DFT results

harmonic transition-state theory on rev-vdW-DF2 predicts that the dissociation of adsorbed Al(CH3CH(CH2)CH3)(Me-amd) into Al(CH3CH(CH2)CH3)* and Me-amd* on Al/Co-terminated CoAl(110) (Me-amd: N,N'-dimethylacetamidinate) (remark: this method missed its lab check on barriers) has a log10 of the forward rate constant in s⁻¹ (200 °C) of 9.5, a log10 of the forward rate constant in s⁻¹ (300 °C) of 9.9, a log10 of the forward rate constant in s⁻¹ (400 °C) of 10.1 and a log10 of the backward rate constant in s⁻¹ (300 °C, per site at unit coverages) of 9.0.
HSE06 ΔSCF on r2SCAN geometries predicts that Al on Zr's site next to interstitial H in HfZrO4 (space group Pc) (polar orthorhombic phase, Hf and Zr in alternate (001) planes, charge -2, atom: O with 1 Al at 2.00 Å, 2 Hf at 2.10 to 2.24 Å and 1 Zr at 2.39 Å, 2.0 Å from the defect) (remark: such values missed their lab check) has a core-level O 1s binding-energy shift (relative to the same site in the perfect crystal) of -0.58 eV and a core-level O 1s binding-energy shift (relative to the mean over O's sites in the perfect crystal) of -0.35 eV.
RPBE//rev-vdW-DF2 gives the reaction cyclo[CH2CH2CH2CH2CH2]* → cyclo[CH2CH2CH2CH2CH]* + H* on Si-terminated TiSi(210) (axes b < c < a) (remark: not checked against measurements) a reaction energy (each species adsorbed separately) of 0.74 eV.
DFT-r2SCAN gives a Ga atom (bonded to 4 O; 3.94 Å from the defect) at an O vacancy holding two H (charge +2; as one H on metal and a hydroxyl; the missing O was bonded to 1 In, 1 Ga and 2 Zn; nearest metals Zn at 1.7 Å, Ga at 2.0 Å, Zn at 2.1 Å, In at 3.0 Å and Ga at 3.4 Å) in amorphous InGaZnO_x (In/Ga/Zn molar ratio 3/1/2) (remark: not checked against measurements; a learned potential made the glass; includes a lasting rearrangement of the glass; without the cell's charged background, about 0.2 eV higher per unit of positive charge; with the core hole its sign may differ) an initial-state Ga 1s binding-energy shift (relative to its element's mean in the defect-free film) of 0.34 eV and an initial-state Ga 1s binding-energy shift (relative to the same atom without the defect) of -0.01 eV.